We ran r²SCAN+D3(BJ) on BaCa in Cmmm (on the lattice of BaSr) and found that its theoretical energy gap is 0.00 eV.